Computed values

Q: What does r2SCAN give for orthorhombic CrMgLuS4(121) surface (space group Imma, no. 74) (remark: may be polar)?
A: The γ_surf is 0.78 J/m^2.

Task: estimate the r2SCAN result for monoclinic Cr3La2Sr2SbO12(001) surface (space group C2/m, no. 12).
Answer: γ_surf 1.27 J/m^2

Task: estimate the r2SCAN result for cubic TaBa2TlO6(331) surface (space group Fm-3m, no. 225) (remark: may be polar).
Answer: γ_surf 1.13 J/m^2

Q: What does r2SCAN give for the (11-2) surface of Ag2S3 (space group C2/c)?
A: The γ_surf is 0.26 J/m^2.

Q: What does r²SCAN+U give for monoclinic GaFeY2O6(010) surface (space group P21/c, no. 14)?
A: The γ_surf is 1.39 J/m^2.

Task: estimate the r²SCAN+rVV10 result for triclinic PbIn5Sb3Te(03-1) surface (space group P1, no. 1).
Answer: γ_surf 0.49 J/m^2

Task: estimate the r²SCAN+rVV10 result for tetragonal AlMg(100) surface (space group P4/mmm, no. 123).
Answer: γ_surf 0.99 J/m^2

Task: estimate the r²SCAN+rVV10 result for the (0001) surface of T2-MgAl2C2 (space group P-3m1).
Answer: γ_surf 1.53 J/m^2

Q: What does r2SCAN give for the (121) surface of CdBeSi2N4 (space group I-4) (remark: may be polar)?
A: The γ_surf is 2.21 J/m^2.

Q: What does r2SCAN give for tetragonal Mo7Zr(103) surface (space group P4/mmm, no. 123)?
A: The γ_surf is 3.06 J/m^2.

Task: estimate the r2SCAN result for tetragonal SnGa4Sb2Te(102) surface (space group I-42m, no. 121).
Answer: γ_surf 0.55 J/m^2

Q: What does r2SCAN give for tetragonal Sc5GeTe4(310) surface (space group I4/m, no. 87)?
A: The γ_surf is 0.49 J/m^2.

Q: What does r²SCAN+rVV10 give for the (110) surface of In2MoO6 (space group P42/mnm)?
A: The γ_surf is 0.96 J/m^2.

Task: estimate the r2SCAN result for rhombohedral Al5Y9S21(11-20) surface (space group R3, no. 146).
Answer: γ_surf 0.73 J/m^2

Task: estimate the r2SCAN result for orthorhombic Ga7Au4Y3(112) surface (space group Immm, no. 71).
Answer: γ_surf 1.04 J/m^2

Task: estimate the PBEsol result for cubic InCu4Ca(100) surface (space group F-43m, no. 216).
Answer: γ_surf 1.32 J/m^2